DFT results

Crystal  Case  Theory  Remark  Result
amorphous HfO$_{2}$ surface bearing 6.7 OH groups per nm²  reaction O-[C6H15Si]* + Hf(NMe2)4 → O-Hf(NMe2)3* + [C6H15Si]NMe2 (Hf(NMe2)4 = tetrakis(dimethylamido)hafnium) at a full inhibitor layer of butyl(dimethylamino)dimethylsilane (bound by SiMe2(nBu)(NMe2) + H* → SiC6H15* + C2H7N; 2.5 per nm²), less one molecule per cell,, 1.19 nm² cell  HSE06-D3(BJ)//r²SCAN+rVV10  not checked against measurements; one patch of a glass that a learned potential made; other bonds change too  reaction energy (from the separated reactants to the adsorbed products) 0.10 eV; reaction energy (from the separated reactants to the separated products) -1.02 eV
amorphous SiO$_{2}$ surface bearing 4.1 OH groups per nm²  MoCl5 adsorbed on a full inhibitor layer of (dimethylamino)dimethyl(3,3,3-trifluoropropyl)silane (bound by SiMe2(C2H4CF3)(NMe2) + H* → SiC5H10F3* + C2H7N; 2.1 per nm²), less one molecule per cell,, 1.45 nm² cell, gas at 10 Pa  transition-state theory on rev-vdW-DF2//r²SCAN+rVV10  not checked against measurements; one patch of a glass that a learned potential made; the slab has a lower form; with estimated vibrations  log10 of the equilibrium fractional coverage by the intact molecule, ignoring reactions (400 °C) -8.4
TiN(111), with a full layer of O in the places of the next N, and H on one O in three  reaction O-H* + Ru(C6H6)(chd) → O-Ru(C6H6)(chd·H)* (Ru(C6H6)(chd) = (benzene)(1,3-cyclohexadiene)ruthenium), 0.93 nm² cell, gas at 10 Pa  transition-state theory on rev-vdW-DF2//r²SCAN+rVV10  this method missed its lab check on sticking probabilities; a lower path may exist; the product can fall back, so it assumes a further step that takes 1 s; the saddle may be that of another motion  log10 of the net rate per site in s⁻¹, ignoring competing reactions (150 °C) -12.4; log10 of the net rate per site in s⁻¹, ignoring competing reactions (250 °C) -12.8; log10 of the net rate per site in s⁻¹, ignoring competing reactions (350 °C) -13.1; log10 of the net rate per site in s⁻¹, ignoring competing reactions (450 °C) -13.3